Calculated properties

intermetallic Ta3NbRu2 (space group #38) | rev-vdW-DF2 (remark: doubtful: it includes the strain energy of another functional's geometry) | energy of formation: -0.26 eV/atom
intermetallic Y4Au3Li (space group #123) | DFT-PBEsol | volume: 22.9 Å³/atom
hafnium tin arsenide (Hf2SnAs3) (space group #115) | DFT-PBEsol | bulk modulus: 114 GPa
AcScSeO6 (space group #149), cell parameters taken from AcScTeO6 | DFT-PBEsol | lowest optical phonon at the zone centre (negative if imaginary): 94.37 cm⁻¹ | mean electronic relative permittivity: 4.206 | long-wavelength refractive index (mean over directions): 2.051 | birefringence (extraordinary less ordinary index): -0.151
SiIn (space group #38) | DFT-r2SCAN (remark: doubtful) | density of states within about 0.2 eV of the Fermi level: 0.391 states/eV per atom
manganese selenide (MnSe2) (space group #194) | BEEF-vdW (remark: not the ground state) | energy of formation: -0.35 eV/atom; vs experiment: MnSe2 (Pa-3): formation enthalpy -180.5 kJ/mol, or -0.6236 eV/atom (single crystal, 298.15 K, recalculated from 630-760 K with estimated heat capacity, emf)
magnesium zinc oxide (Mg2Zn3O5) (space group #119) | PET-OMat-S+D3(BJ) (machine-learned potential) | lowest optical phonon at the zone centre (negative if imaginary): 90.89 cm⁻¹ | mean lattice thermal conductivity at 300 K: 29.14 W/(m K) | lattice thermal conductivity across the c axis at 300 K: 33.97 W/(m K) | mean lattice thermal conductivity at 300 K with a single isotope of each element: 31.26 W/(m K)
Hf3S2Se3Te (space group #156) | rVV10 | energy of formation: -1.32 eV/atom